Calculated properties

[PBEsol on HSE06 geometries] pseudomorphic Si0.5Ge0.5 layer on the Si(001) substrate, Si vacancy (charge 0; 0.7 Å into the Si0.5Ge0.5 from the interface; nearest its centre are Si at 2.0 Å, Si at 2.0 Å and Ge at 2.1 Å) in a stack (remark: atoms' shifts narrowly missed their lab check; one small model of the interface): average initial-state Si 2p BE shift due to the defect for 4 atoms 3.9 Å from its center = -0.08 eV, initial-state Ge 2p XPS shift produced by the defect at a single atomic site 3.9 Å from its center = -0.08 eV, initial-state Si 2p XPS shift produced by the defect at a single atomic site 4.5 Å from its center = 0.04 eV
[ωB97X-D3(BJ)] the reactant complex of the gas-phase oxidative addition Rh(CH2CHCH2)(CO) + HF → RhH(CH2CHCH2)F(CO), singlet: entropy change from the isolated reactants at 298 K and 1 bar = -114.4 J/(mol K), Hirshfeld partial charge summed over the first reactant's atoms = -0.12 e